Si (Fd-3m), interstitial Ni at the Frank partial of vacancy type, Burgers vector 1/3⟨111⟩, line along ⟨110⟩, fault plane (111), core structure: 5/7 ring, with every atom fourfold, one defect per 15.4 Å of line by r2SCAN meta-GGA => nearest-neighbor distance of Ni at the dislocation core, charge state 0 2.18 angstrom, Löwdin charge on Ni at the dislocation core in charge state 0 0.52 e, separation between the most favourable binding site and the centre of the dislocation core in charge state 0 1.7 angstrom, excess Voronoi volume of its most stable site in the clean dislocation core, for charge state 0 2.8 %
an extra Ni atom in amorphous GeO2, charge -1, mean over cells' lowest sites by r2SCAN meta-GGA (remark: this method missed its lab check; a learned potential made the glass; charge or spin leaves the guest in some cells) => nearest-neighbour distance from Ni 1.94 angstrom